DFT results

Ag3AsSe4 [Pmn21] was studied in evGW0, where its calculated band gap equals 1.0 eV.